{"compound": "tetragonal CaTiO3 perovskite", "system": "uniaxial ε_[100] = +2.25%, ε_⊥ = 0", "method": "PBEsol", "strain energy E_s [meV per atom]": 5.094, "uniaxial stress σ (positive in tension) [GPa]": 6.432}
{"compound": "Ge9Si5", "space_group": "R3m", "system": "-0.8% (0001) biaxial strain", "method": "PBEsol", "strain energy E_s [meV per atom]": 1.673, "average in-plane normal stress (+ tensile, − compressive) [GPa]": -1.516}
{"compound": "Mg2ZnO3", "space_group": "P-3m1", "system": "-1.2% uniaxial deformation along [0001]", "method": "BLYP", "strain energy E_s [meV per atom]": 1.368, "uniaxial stress σ (positive in tension) [GPa]": -3.611}
{"compound": "AuInSn2", "space_group": "P4mm", "system": "+1.5% (001) biaxial strain", "method": "PBEsol", "remark": "doubtful", "strain energy E_s [meV per atom]": 0.968}
{"compound": "3C-GeC", "system": "+3.6% uniaxial deformation along [111]", "method": "PBE+D3(BJ)", "strain energy E_s [meV per atom]": 19.19, "uniaxial stress σ (positive in tension) [GPa]": 14.08}
{"compound": "FeO", "space_group": "Fm-3m", "system": "uniaxial ε_[111] = +4.5%, ε_⊥ = 0", "method": "PBEsol", "remark": "doubtful", "strain energy E_s [meV per atom]": 14.54}
{"compound": "ordered Mg0.4Zn0.6O", "space_group": "Imm2", "system": "-0.5% (010) biaxial strain", "method": "rigid-ion Morse (force field)", "strain energy E_s [meV per atom]": 0.377, "average in-plane normal stress (+ tensile, − compressive) [GPa]": -1.016}
{"compound": "ScBi2AlO6", "space_group": "R3", "system": "+1% (0001) biaxial strain", "method": "PBEsol", "strain energy E_s [meV per atom]": 2.362, "average in-plane normal stress (+ tensile, − compressive) [GPa]": 3.309}
{"compound": "Hf4Co7Ge6", "space_group": "Im-3m", "system": "sheared by +4.5% between the [110] and [001] axes", "method": "SevenNet-l3i5 (machine-learned potential)", "strain energy E_s [meV per atom]": 5.237, "τ [GPa]": 2.642}
{"compound": "cubic NiCr2O4", "system": "-0.75% uniaxial deformation along [001]", "method": "MACE-MPA-0 (machine-learned potential)", "strain energy E_s [meV per atom]": 0.325, "uniaxial stress σ (positive in tension) [GPa]": -1.290}
{"compound": "ordered Hf0.25Zr0.75O2", "space_group": "I-42m", "system": "+0.5% uniaxial deformation along [001]", "method": "PBE", "strain energy E_s [meV per atom]": 0.145, "uniaxial stress σ (positive in tension) [GPa]": 1.199}
{"compound": "ordered Mg0.25Cd0.75Te", "space_group": "P3m1", "system": "+1% uniaxial deformation along [11-20]", "method": "MACE-MPA-0 (machine-learned potential)", "strain energy E_s [meV per atom]": 0.358, "uniaxial stress σ (positive in tension) [GPa]": 0.315}